First-principles data

| formula | space group | case | functional | remark | result |
|---|---|---|---|---|---|
| 4H-SiC | - | B–Sc complex (B_{Si}–Sc_{Si}), 4H polytype, charge -1, spin 1/2, on the hexagonal site of Si and the quasi-cubic site of Si, about Cs symmetry, nucleus: Sc with 5 C at 2.09 to 2.81 Å, part of the defect, 2.15 Å from the atom with the most spin | HSE06 | not checked against measurements | eQV_zz/h at the ⁴⁵Sc nucleus 14.6 MHz; asymmetry of the EFG tensor 0.55 |
| regular Si-O bond near the SiO2/Si(001) interface | - | 0.5 Å into the Si from interface 1, total charge 0, reaction: Si-O + H2O → Si-OH + H-O | r2SCAN+rVV10 + transition-state theory with a kT/h prefactor | one path at one site in one model; not checked against measurements | log10(k_forward [s⁻¹]), ZPE included, at 125 °C -5.0; log10(k_forward [s⁻¹]), ZPE included, at 400 °C 2.5; log10 of the ZPE-corrected reverse rate constant in s⁻¹ at 125 °C 4.2; log10 of the ZPE-corrected reverse rate constant in s⁻¹ at 400 °C 8.0 |
| Al2O3/GaN(0001) | - | O vacancy (charge +2; 1.1 Å into the amorphous Al2O3 from the interface at the Ga face (0001) of GaN; nearest its centre are Al at 2.3 Å, Ga at 2.4 Å and O at 2.6 Å) in a stack | PBEsol on HSE06 geometries | atoms' shifts narrowly missed their lab check; one small model of the interface; the glass has partly ordered; includes a wider rearrangement of the stack | initial-state Al 2p BE shift due to the defect for the atom with the 2nd highest of 3 distinct values 3.5 Å from its center 0.44 eV; defect-induced chemical shift of the aluminum 2p binding energy (initial state, one atom, highest value among 3 environments at 3.5 Å from the defect centre) 0.94 eV; defect-induced O 1s core-level binding-energy shift without final-state effects, for an individual atom 3.5 Å from the defect centre 0.86 eV; defect-induced Ga 2p core-level binding-energy shift without final-state effects, for an individual atom 3.5 Å from the defect centre 0.65 eV; defect-induced N 1s core-level binding-energy shift without final-state effects, for an individual atom 3.5 Å from the defect centre 0.67 eV |
| free-standing Hf0.5Zr0.5O2 slab (parent phase: monoclinic P21/c, orientation: (-111), cation layers: 6) | - | Hf and Zr in alternate planes, with 2 H2O taken up on each face, doped with 1 Ge for Hf per 44 Å² cell, dopants in the second cation layer at the face with the higher vacuum level before doping | one-shot HSE06 on r2SCAN+rVV10 orbitals and geometries | not checked against measurements | solution energy (rutile GeO2 consumed, monoclinic HfO2 formed) 1.016 eV per Ge |
| Ge4SeS3 | P-1 | B on S's site, an ordered alloy, on the 2i site with 3 Ge neighbours at a mean 2.43 Å, in the growth that favours it most, with chemical potentials relative to the elements of -0.38 eV for B and -0.6 eV for S | r2SCAN+rVV10 with HSE06 band edges | a lower state may be missing; not checked against measurements | E_form at the VBM (q = -3) 5.78 eV |
| α-cristobalite SiO2(101) with 4.9 single silanols per nm² | - | C atom (in C12H30HfN3; bonded to 3 H and C; one of 6 alike) of the adsorbed product of the step O-H* + Hf(NEt2)4 → O-Hf(NEt2)3* + HNEt2, coverage 0.61 per nm² | HSE06 ΔSCF on r2SCAN+rVV10 geometries | not checked against measurements; the product may have lower forms | core-level C 1s binding-energy shift (relative to C bonded to 3 H and C in gaseous Hf(NEt2)4) -0.18 eV |
| amorphous Ga-Zn oxide (Ga:Zn = 5:1) | - | O atom (neighbours Ga at 1.82 Å (which has 4 O), Ga at 1.83 Å (4 O), Zn at 2.02 Å (5 O)), defect-free, quenched sample 3, 1 eV broadening, energy scale calibrated to ZnO's measured peak | r2SCAN with half a core hole | such values missed their lab check; a learned potential made the glass | O K-edge onset energy (σ = 0.25 Mb) 532.93 eV; center of gravity of the O K-edge absorption from 528 to 548 eV 538.95 eV; E_peak (O K-edge XAS, peak 1 of 2) 535.8 eV; E_peak (O K-edge XAS, 2nd of 2 peaks) 538.2 eV |
| monoclinic ZrO2 | P2_1/c | Ge–Y complex (Ge_{Zr}–Y_{Zr}), charge 0, spin 1/2, about C1 symmetry, nucleus: O with 1 Ge at 1.87 Å, 1 Zr at 2.19 Å and 1 Y at 2.59 Å, 2.2 Å from the atom with the most spin | r2SCAN on HSE06 geometries | a lower, rearranged state exists; in a test radical the isotropic part was over 25% off the all-electron value | a_iso(¹⁷O) -71.8 MHz; electron–nuclear dipolar coupling constant T for ¹⁷O (A∥ = A_iso + 2T) -68.1 MHz |
| N3≡Ga• dangling bond near the SiO2/Al0.25Ga0.75N polar-face interfaces | - | 0.6 Å into the Al0.25Ga0.75N from interface 1, the metal face, (0001), of Al0.25Ga0.75N against SiO2, total charge 0, reaction: among the atoms of Ga• + H2S, a step that breaks Ga-O and S-H and forms Al-S, Ga-O and O-H | LC-ωPBE | one path at one site in one model; not checked against measurements | initial-state energy relative to the isolated neutral dangling bond and gas-phase H2S -0.32 eV; energy change from the isolated neutral dangling bond and gaseous H2S to the final state -0.38 eV |
| (0001)-oriented β-Si3N4 with 6.0 NH2 and 6.0 NH surface species per nm² | - | band of the symmetric N-H stretch of weakly hydrogen-bonded NH2 bonded to Si (5 modes per cell) at the reacting site before the step N-MoF5* + N2H4 → N-MoF4(NHNH2)* + HF (earlier: MoF6 binds at N-H and loses F as HF; one surface proton had also moved), computational cell 1.5 nm² in area | r2SCAN+rVV10 | - | average length of the stretching bonds 1.012 Å; axial component of the bond's Cartesian interatomic force constant 41.8 eV/Å²; hydrogen-bond H···acceptor distance (F or N acceptor) 2.40 Å |
| C | Fd-3m | O–Sn complex (O_{C}–Sn_{C}), charge +1, spin 1/2, about Cs symmetry, nucleus: Sn with 1 O at 1.88 Å and 5 C at 1.88 to 2.58 Å, part of the defect, 2.61 Å from the atom with the most spin | DD-PBE0 on HSE06 geometries | the isotropic part lacks core polarization | isotropic ¹¹⁹Sn hyperfine coupling constant A_iso 113 MHz; ¹¹⁹Sn dipolar hyperfine coupling T (A∥ = a_iso + 2T) -15.1 MHz |
| amorphous Na2Si2O5 network | - | reaction Si-O + HF → Si-F + H-O of one molecule with one Si-O bond, initial state with the molecule next to one representative site: d(Si–O) = 1.61 Å, ∠Si–O–Si = 162°, attacked Si neighbors 4 O, leaving O neighbors 2 Si | r2SCAN+rVV10 | a learned potential made the glass; other bonds change too | Si–O distance for the scissile bond (attacked to departing atom) 1.65 Å; Si–F_mol distance at the attacked Si 3.09 Å; distance between the attacking molecule's fluorine and the transferring hydrogen 0.96 Å; leaving O–transferred H separation 1.67 Å |
| a single H adatom on Rh(110) | - | - | transition-state theory on r2SCAN+rVV10 with PBEsol's prefactor | this method missed its lab check on barriers; the slab's magnetism may be an artefact | hopping rate per path in the easiest direction at 25 °C 2.4e+10 s⁻¹; hopping rate per path in the easiest direction at 100 °C 8.6e+10 s⁻¹; hopping rate per path in the easiest direction at 250 °C 3.8e+11 s⁻¹; hopping rate per path in the easiest direction at 400 °C 8.9e+11 s⁻¹ |
| isolated slab with 6 metal-atom layers built from bulk antipolar Pbca Hf0.5Zr0.5O2 in the (001) orientation | - | layered order with alternate Hf and Zr planes, 10.0 × 5.2 × 5.1 Å reference cell for indices, -1.5% biaxial lattice strain, no surface passivation | one-shot HSE06 on r2SCAN+rVV10 orbitals and geometries | not checked against measurements; it may have no barrier to the lower form; only metastable | surface formation energy (mean of both faces, relative to the equally strained crystal) 1.7 J/m^2; relative energy (unstrained monoclinic P21/c bulk taken as zero) 528.2 meV per cation |
| interstitial F in amorphous In-Ga-Zn oxide (In:Ga:Zn = 5:1:6) | - | - | HSE06 | a learned potential made the glass; not checked against measurements; a lower hop is often missed; one hop doesn't show how mobile it is | standard deviation over sites of the lowest single-hop barrier for F migration, charge -1 0.49 eV |
| amorphous In-Ga-Zn-O (In:Ga:Zn = 1:4:1) | - | Zn atom (bonded to 4 O; 3.89 Å from the defect) at an O vacancy (charge +2; the missing O was bonded to 1 In and 2 Ga; nearest metals Ga at 2.6 Å, In at 2.6 Å, Ga at 2.8 Å, Ga at 3.0 Å and Ga at 3.2 Å) | r2SCAN | not checked against measurements; a learned potential made the glass; without the cell's charged background, about 0.2 eV higher per unit of positive charge; with the core hole its sign may differ | initial-state zinc 1s core-electron binding energy minus its mean value in the film without defects 0.36 eV; initial-state contribution to the Zn 1s binding energy shift, referenced to the same atom with no defect present 0.18 eV |